r²SCAN predicts that the (10-10) Hf3Co2Zn3 surface (P-62m, No. 189) (film 17.4 angstroms in thickness) has a surface energy γ of 2.38 J m⁻².